Calculated properties

| crystal | symmetry | system | method | E$_{form}$ [eV] |
|---|---|---|---|---|
| Cu2 In1 | Cmcm | neutral copper-on-indium antisite defect, 36-atom supercell, Cu-rich conditions | r2SCAN meta-GGA | 0.31 |